Simulation summary

At the DFT-HSE06 level, mercury incorporated on the titanium sublattice in rutile (TiO₂) (charge -1, spin 1/2, about Ci symmetry, nucleus: Ti with 6 O at 1.91 to 1.99 Å, 3.56 Å from the atom with the most spin, mean of 2 alike) (remark: this charge is never the stable one) shows an isotropic HFCC of titanium-47 of -0.10 MHz, a ⁴⁷Ti anisotropic hyperfine coupling b (A∥ = a + 2b) of -0.33 MHz, a quadrupole coupling constant eQV_zz/h for titanium-47 of -14.5 MHz, a η_EFG of 0.72 and a Voronoi atomic spin population ρ of 0.001 electrons.